Simulation summary

When single N$_2$ molecule + free-standing monolayer 1H-MoS$_2$ with two V_S, one per face, at minimum separation (chemisorbed) is calculated with r2SCAN+rVV10 (remark: one such state, which may not be the lowest), the maximum atomic displacement in the sheet is 0.26 Å and the total spin magnetic moment is 0.00 μB.